Computed values

When decohesion between adjacent (111) planes in CuZn (Pm-3m) (fracture surfaces ending in Zn and Cu layers respectively, originally 0.84 Å apart) is calculated with DFT-r2SCAN, the cohesive stress at a rigid separation of 0.15 Å is 11.2 GPa, the cohesive stress at a rigid separation of 0.3 Å is 16.6 GPa, the cohesive stress at a rigid separation of 0.45 Å is 18.8 GPa, the cohesive stress at a rigid separation of 0.6 Å is 19.5 GPa, the cohesive stress at a rigid separation of 0.8 Å is 18.8 GPa and the cohesive stress at a rigid separation of 1.05 Å is 17.0 GPa.